First-principles data

[PBEsol on HSE06 geometries] alpha-quartz GeO2 (P3121), Al on Ge's site next to Si on Ge's site, charge 0, spin 1/2, about C1 symmetry, nucleus: Ge with 4 O at 1.72 to 1.75 Å, 3.96 Å from the atom with the most spin (remark: HSE06, which gave the structure, may spread the hole too far): ⁷³Ge quadrupolar coupling constant = 15.3 MHz, atomic spin population (Voronoi partitioning) = -0.001 electrons